Computed values

| crystal | system | theory | remark | energy relative to the polar Pca21 film [meV per formula unit] |
|---|---|---|---|---|
| antipolar orthorhombic (Pbca) Hf0.5Zr0.5O2 doped with 6.25 cat.% Ge | lattice-matched to the polar phase's (001) plane under +2% biaxial strain, own minimum-energy orientation, cation disorder from a single Hf15Zr15Ge2O64 SQS | r2SCAN+rVV10 | not checked against measurements | 29.0 |
| orthorhombic antipolar HfO2 (space group No. 61, Pbca) containing strontium on 3.12% of its cation sites and charge-balancing oxygen vacancies on 1.56% of its O sites | lattice-matched to the polar phase's (001) plane under 0% biaxial strain, own minimum-energy orientation, cation disorder from a single Hf31SrO63 SQS | DFT-LDA | not checked against measurements | -16.0 |
| monoclinic (P21/c) Hf0.5Zr0.5O2 with Sc on 6.25% of the cation sites and compensating vacancies on 1.56% of the O sites | clamped to the polar phase's (111) plane at +2% biaxial strain, in its own lowest orientation, one quasi-random Hf15Zr15Sc2O63 cell | HSE06 on r2SCAN+rVV10 geometries | not checked against measurements | -5.8 |
| P42/nmc-phase HfO2 (tetragonal) | in-plane cell vectors of the polar phase's (101) plane scaled by -1% biaxial strain, own orientation of lowest energy | HSE06 on r2SCAN+rVV10 geometries | the same calculation in r2SCAN+rVV10 missed its lab check | 79.5 |
| antipolar orthorhombic (Pbca) ZrO2 with Y on 6.25% of the cation sites and compensating vacancies on 1.56% of the O sites | clamped to the polar phase's (001) plane at 0% biaxial strain, in its own lowest orientation, one quasi-random Zr30Y2O63 cell | DFT-LDA | not checked against measurements | -7.4 |
| tetragonal P42/nmc Hf0.5Zr0.5O2 with Mg substituting 3.12% of the cation sites and charge-compensating vacancies on 1.56% of the O sites | lattice-matched to the polar phase's (111) plane under 0% biaxial strain, own minimum-energy orientation, cation disorder from a single Zr16Hf15MgO63 SQS | r2SCAN+rVV10 | this method missed its lab check | 38.2 |
| P42/nmc-phase Hf0.5Zr0.5O2 (tetragonal) | lattice-matched to the polar phase's (001) plane under +1% biaxial strain, own minimum-energy orientation, cation disorder from a single Hf16Zr16O64 SQS | r2SCAN+rVV10 | this method missed its lab check | 61.2 |
| tetragonal P42/nmc HfO2 with Mg substituting 3.12% of the cation sites and charge-compensating vacancies on 1.56% of the O sites | lattice-matched to the polar phase's (001) plane under 0% biaxial strain, own minimum-energy orientation, cation disorder from a single Hf31MgO63 SQS | HSE06 on r2SCAN+rVV10 geometries | the same calculation in r2SCAN+rVV10 missed its lab check; the tetragonal cell is distorted, and is tetragonal only on average | 56.3 |
| orthorhombic antipolar ZrO2 (space group No. 61, Pbca) containing calcium on 3.12% of its cation sites and charge-balancing oxygen vacancies on 1.56% of its O sites | lattice-matched to the polar phase's (111) plane under +1% biaxial strain, own minimum-energy orientation, cation disorder from a single Zr31CaO63 SQS | HSE06 on r2SCAN+rVV10 geometries | not checked against measurements | -0.1 |
| P21/c monoclinic phase of ZrO2 with Ti dopants occupying 6.25% of cation sites | lattice-matched to the polar phase's (001) plane under -2% biaxial strain, own minimum-energy orientation, cation disorder from a single Zr30Ti2O64 SQS | DFT (PBEsol) | not checked against measurements | -47.2 |
| orthorhombic antipolar Hf0.5Zr0.5O2 (space group No. 61, Pbca) containing lanthanum on 6.25% of its cation sites and charge-balancing oxygen vacancies on 1.56% of its O sites | lattice-matched to the polar phase's (001) plane under +1% biaxial strain, own minimum-energy orientation, cation disorder from a single Hf15Zr15La2O63 SQS | r2SCAN+rVV10 | not checked against measurements | -13.3 |
| tetragonal P42/nmc ZrO2 with Sr substituting 3.12% of the cation sites and charge-compensating vacancies on 1.56% of the O sites | lattice-matched to the polar phase's (111) plane under -3% biaxial strain, own minimum-energy orientation, cation disorder from a single Zr31SrO63 SQS | DFT (PBEsol) | the same calculation in r2SCAN+rVV10 missed its lab check; the tetragonal cell is distorted, and is tetragonal only on average | -47.9 |
| ZrO2 in the tetragonal P42/nmc phase with 6.25% germanium substitution on the cation sublattice | lattice-matched to the polar phase's (001) plane under +1% biaxial strain, own minimum-energy orientation, cation disorder from a single Zr30Ge2O64 SQS | r2SCAN meta-GGA | the same calculation in r2SCAN+rVV10 missed its lab check; the tetragonal cell is distorted, and is tetragonal only on average | -10.9 |
| orthorhombic antipolar Hf0.5Zr0.5O2 (space group No. 61, Pbca) containing gallium on 6.25% of its cation sites and charge-balancing oxygen vacancies on 1.56% of its O sites | lattice-matched to the polar phase's (111) plane under -1% biaxial strain, own minimum-energy orientation, cation disorder from a single Hf15Zr15Ga2O63 SQS | r2SCAN meta-GGA | not checked against measurements | -0.9 |
| polar orthorhombic Hf0.5Zr0.5O2 (space group 29) with cation-site Gd at 6.25% and compensating O vacancies on 1.56% of the O sublattice | lattice-matched to the polar phase's (001) plane under 0% biaxial strain, own minimum-energy orientation, cation disorder from a single Hf15Zr15Gd2O63 SQS | DFT-LDA | not checked against measurements | 0.0 |
| tetragonal (P42/nmc) HfO2 with Ca on 3.12% of the cation sites and compensating vacancies on 1.56% of the O sites | clamped to the polar phase's (111) plane at -2% biaxial strain, in its own lowest orientation, one quasi-random Hf31CaO63 cell | HSE06 on r2SCAN+rVV10 geometries | the same calculation in r2SCAN+rVV10 missed its lab check; the tetragonal cell is distorted, and is tetragonal only on average | 2.8 |